The etch reaction YF3(s) + H(Me2amd)(g) → YF2(Me2amd)(g) + HF(g) (Me2amd = N,N'-dimethylacetamidinate) of YF3(s) (space group Pnma) was studied in rev-vdW-DF2//r²SCAN+rVV10 (remark: only r2SCAN+rVV10 has a lab check's verdict), where its overall reaction energy, normalised to the number of atoms removed equals 4.13 eV.

Within LAK on r²SCAN geometries, an In atom (bonded to 4 O; to 5 O without the defect; 2.26 Å from the defect) at an O vacancy (charge 0; the missing O was bonded to 3 In; nearest metals In at 1.8 Å, In at 2.2 Å, In at 2.3 Å, In at 2.8 Å and Ga at 3.8 Å) in amorphous oxide of In and Ga in the atomic ratio 3:1 (remark: such values missed their lab check, which had only other elements; a learned potential made the glass) is found to have a ¹¹⁵In quadrupolar coupling constant C_Q of 238 MHz.

Within ωB97M-V/SMD//B3LYP-D4, the first intermediate in the aqueous oxidation of the Si-Ge bond of SiH2(OH)-GeH3 (a cluster model of SiGe) by peracetic acid (3 further explicit waters, etchant at 1 mol/L, multistep oxidation; at this point: adduct) is found to have a Wiberg index of the scissile Si–Ge bond to the leaving group of 0.92, a central Si atomic charge (IAO) of 0.92 e and an IAO charge q(Ge) of the leaving atom of 0.12 e.

Mg2BaGe2 (space group I4/mmm, no. 139) (geometry optimized at the r²SCAN level) was studied in HSE06 + Boltzmann transport with a constant mean free path (remark: the same calculation in r2SCAN missed its lab check; the mean Hall coefficient's sign depends on the scattering that is assumed), where its ordinary R_H (B ∥ a, B → 0, 295 K) equals 7.50 ×10⁻¹⁰ m³/C, its low-field ordinary Hall coefficient R_H at 295 K for B ∥ c equals -11.5 ×10⁻¹⁰ m³/C and its 295 K ordinary Hall coeff. (low field, avg. over directions, − for electrons, + for holes) equals 1.15 ×10⁻¹⁰ m³/C.

Within r²SCAN-D4//ωB97X-D3(BJ), the gas-phase dissociative electron attachment e⁻ + GaMeCl → GaMe + Cl⁻ (remark: not checked against measurements) is found to have a thermochemical onset at 0 K of -0.40 eV.

Within r²SCAN, H interstitial in amorphous Ga-Zn-O (Ga:Zn = 1:1) (q = +1, hydroxyl with O–Ga = 1.87 Å and O–Zn = 2.00 Å, next O at 2.48 Å from H) (remark: a learned potential made the glass; this method's wavenumbers just missed their lab check) is found to have a harmonic ν(O-H) of 3746 1/cm, a d(O–H) of 0.966 Å and a net Bader charge of H of 0.60 e.

Within harmonic transition-state theory on RPBE//rev-vdW-DF2, the reaction Ti(N(CH3)2)3(NH2)(Cp)* → Ti(N(CH3)2)3Cp(NH)* + H* on N/Ti-terminated TiN(100) is found to have a lg(k_fwd/s⁻¹) at 200 °C of 0.8, a lg(k_fwd/s⁻¹) at 300 °C of 2.8, a lg(k_fwd/s⁻¹) at 400 °C of 4.3 and a lg(k_rev/s⁻¹) at 300 °C, site-normalised, unit coverages of 6.4.

the gas-phase dissociative electron attachment e⁻ + Al(O)Me → AlO + CH3⁻ was studied in ωB97M-V//ωB97X-D3(BJ) (remark: not checked against measurements), where its thermochemical onset at 0 K equals 3.09 eV.

A substitutional tantalum impurity at the gallium site (TaGa) in zinc-blende gallium monoarsenide (space group F-43m, no. 216) (neutral defect with 2 unpaired electrons, concentration 1 × 10²⁰ cm⁻³) was studied in r²SCAN + T-matrix and Boltzmann transport (remark: this method missed its lab check; leaves out scattering by the defect's spin or reorientation), where its relative lowering of the 300 K lattice thermal conductivity equals 39 % and its 300 K thermal resistivity rise due to defects equals 15 m K/kW.

Within r²SCAN, an In atom (neighbours O at 2.10, 2.15, 2.19, 2.30, 2.36 and 2.38 Å; nearest metal Zn at 3.07 Å; 2.57 Å from the defect) at interstitial H (charge +1; as a hydroxyl; nearest metals Zn at 2.5 Å, In at 2.6 Å, In at 2.7 Å, In at 3.1 Å and Ga at 3.2 Å) in amorphous indium gallium zinc oxide with an atomic ratio of In:Ga:Zn = 5:1:6 (remark: not checked against measurements; a learned potential made the glass; without the cell's charged background, about 0.2 eV higher per unit of positive charge; with the core hole its sign may differ) is found to have a ΔE_B(In 1s, initial state) with respect to the pristine-film In average of 0.49 eV and an In 1s binding energy shift in the initial-state approximation, relative to the same atom without the defect of 0.41 eV.

The reaction Hf* + 4 F* + SiBr4(g) → Hf vacancy + HfF3Br(g) + SiFBr3(g) at a top Hf atom (originally bonded to 5 F and 1 O) on a-HfO2 surface, F surface density 6.7 nm⁻² (1.19 nm² slab cell) was studied in HSE06-D3(BJ)//r²SCAN+rVV10 (remark: r2SCAN+rVV10 missed its lab check on which materials etch; one patch of a glass that a learned potential made; the surface is metastable, as it has a lower form), where its overall reaction energy, normalised to the number of atoms removed equals 3.68 eV.

gaseous SnMe3(OCH2CF3)⁺ (doublet, cation of: trimethyl(2,2,2-trifluoroethoxo)tin) was studied in ωB97X-D3(BJ), where its largest angle subtended at Sn by C and O equals 114 degrees.

a free pair of neutral scandium and thallium atoms (lowest unrestricted SCF solution located) was studied in scalar-relativistic MP2 (remark: unlike r2SCAN's), where its net unpaired electron count at an internuclear distance of 1.2 Å equals 2, its net unpaired electron count at an internuclear distance of 1.5 Å equals 2 and its net unpaired electron count at an internuclear distance of 1.6 Å equals 2.

One Kr atom in Si4O5N2 in the amorphous state was studied in r²SCAN on r²SCAN+rVV10 geometries (remark: not checked against measurements; a learned potential made the glass), where its solution energy at the most stable site (relative to the free gas, negative if bound, median of 5 cells) equals 0.35 eV.

A substitutional arsenic impurity at the oxygen site (AsO) in sapphire (aluminium oxide) (charge 0, spin 1/2, about C2 symmetry, nucleus: O with 4 Al at 1.86 to 2.05 Å, 2.74 Å from the atom with the most spin, mean of 2 alike) was studied in HSE, where its a_iso(¹⁷O) equals -12.3 MHz, its anisotropic part b of the ¹⁷O hyperfine interaction (A∥ = a_iso + 2b) equals -4.47 MHz, its oxygen-17 quadrupole coupling constant (QCC) equals 3.50 MHz, its η_EFG equals 0.20, its local spin population from Voronoi analysis equals 0.030 electrons and its spin-up minus spin-down s occupation in the atom's PAW sphere equals 0.002 electrons.

Within optB88-vdW//rev-vdW-DF2, CH2C(O)CHC(CH2)O adsorbed on Ru(0001) already carrying 3.9 CO adsorbates per square nanometre (slab cell with a surface area of 1.02 nm²) (remark: the same calculation in rev-vdW-DF2 missed its lab check on clean surfaces) is found to have a formation energy E_f with respect to gaseous CH4, H2O and H2 of 3.86 eV and a ΔE_ads relative to the clean surface (positive = weaker adsorption) of 0.24 eV.

the gas-phase dissociation Co(NMe2)2⁻ → Co(NMe2)⁻ + NMe2 was studied in ωB97M-V//ωB97X-D3(BJ) (remark: not checked against measurements), where its fragmentation energy at 0 K equals 3.11 eV.

Within PBEsol ΔSCF on r²SCAN geometries, a substitutional sulfur impurity at the oxygen site (SO) in monoclinic zirconium oxide (charge +2, on the O site with 3 Zr at 2.05 to 2.16 Å, atom: Zr with 6 O at 2.04 to 2.28 Å and 1 S at 2.52 Å, 2.3 Å from the defect) (remark: such values missed their lab check, which had only other elements) is found to have an E_B(Zr 3d) − E_B(Zr 3d, perfect crystal) of 0.21 eV.

A substitutional arsenic impurity at the zinc site (AsZn) in wurtzite zinc monoxide (charge +2, spin 1/2, about C3v symmetry, nucleus: O with 1 As at 1.79 Å and 3 Zn at 2.16 Å, 1.79 Å from the atom with the most spin) was studied in HSE (remark: this charge is never the stable one), where its oxygen-17 hyperfine interaction tensor eigenvalue closest to zero equals -66.4 MHz, its intermediate-magnitude principal value of the ¹⁷O hyperfine tensor equals -66.4 MHz, its ¹⁷O A-tensor eigenvalue of largest magnitude equals -100 MHz and its core correction A_1c to the ¹⁷O Fermi-contact hyperfine coupling equals 6.84 MHz.

Within BEEF-vdW on rescaled rev-vdW-DF2 geometries, substitutional Mo on one Al site 5.4 Å below the Al-terminated Al3Ti(110) surface (remark: the same calculation in rev-vdW-DF2 missed its lab check on pure metals) is found to have a substitution energy E_sub (Mo on the Al site, elemental solid reference states) of 1.25 eV.

aqueous [Pd(OH)6]²⁻ (octahedral, singlet) was studied in B3LYP-D4/C-PCM with no outer waters, where its highest vibrational wavenumber in the harmonic approximation equals 3770 1/cm.

Within PBE0-D3(BJ)//ωB97X-D3(BJ), W(CO)2⁻ formation from gaseous W(CO)2(NH3) by electron-induced dipolar dissociation with loss of NH3⁺ (remark: not checked against measurements) is found to have a thermochemical onset at 0 K of 9.91 eV.

the gas-phase dissociative electron attachment e⁻ + AlHCl → AlCl⁻ + H was studied in CCSD(T)//ωB97X-D3(BJ) (remark: not checked against measurements), where its thermochemical onset at 0 K equals 1.34 eV.

Within r²SCAN, Zn substituting for Cu at the unstable stacking fault for 1/2[1-10] slip on (110) in copper (space group Fm-3m, no. 225) is found to have a Bader charge of Zn at the site nearest the fault plane of 0.22 e, a d_NN(Zn), site closest to fault plane of 2.345 Å, a QTAIM charge of Zn at a site remote from the fault of 0.24 e, a nearest-neighbor distance of Zn far from the fault of 2.543 Å and a relaxation volume Ω_rel in the bulk-like region distant from the fault of 1.8 Å³.